Calculated properties

According to DFT-PBEsol, Cd2GeSiO6 in R3 has a lowest optical phonon at the zone centre (negative if imaginary) of 112.1 cm⁻¹, a mean electronic relative permittivity of 4.454, a long-wavelength refractive index (mean over directions) of 2.110 and a birefringence (extraordinary less ordinary index) of 0.055.

According to PET-MAD-S 1.6 (machine-learned potential), B11 TiAg has a lowest optical phonon at the zone centre (negative if imaginary) of 99.25 cm⁻¹.